First-principles data

Formula & Space group & Theory & Largest long-lived d-shell local moment in the paramagnetic state [μB] & Maximum instantaneous local moment of a d shell [μB] & Mass enhancement factor \\
\hline
Ca$_2$RuPt$_3$ & R-3m, no. 166 & PBEsol+DMFT & 0.385 & 1.510 & 1.280 \\